First-principles data

monoclinic HfO2 [P21/c], +3% biaxial strain in the (001) plane | DFT (PBEsol) (remark: doubtful) | orientationally averaged effective hole mass (harmonic average): 2.529 m_0 | strain energy Es: 25.74 meV atom⁻¹
rhombohedral MgCdZn2O4 [R3m, No. 160], +1.5% biaxial strain in the (0001) plane, other dimensions held | DFT (PBE) | orientationally averaged effective hole mass (harmonic average): 0.559 m_0 | strain energy Es: 4.207 meV atom⁻¹ | mean biaxial stress (tension positive): 3.505 GPa
rutile germanium dioxide [P42/mnm, No. 136], +1% biaxial strain in the (001) plane, other dimensions held | DFT (PBE) | orientationally averaged effective hole mass (harmonic average): 1.330 m_0
trigonal SnSi7C8 [P3m1, No. 156] | DFT (PBE) | orientationally averaged effective hole mass (harmonic average): 0.618 m_0
KLiTa2O6 [C2], +1% biaxial strain in the (010) plane | DFT-LDA | orientationally averaged effective hole mass (harmonic average): 1.596 m_0
WMoTe4, free-standing 2D crystal | PBE+rVV10L | orientationally averaged effective hole mass (harmonic average): 0.536 m_0
rhombohedral CdZn2Al2O6 [R3m, No. 160] | r2SCAN meta-GGA | orientationally averaged effective hole mass (harmonic average): 1.455 m_0
In3Ga2AlN6 [P3m1] | DFT (PBEsol) | orientationally averaged effective hole mass (harmonic average): 0.247 m_0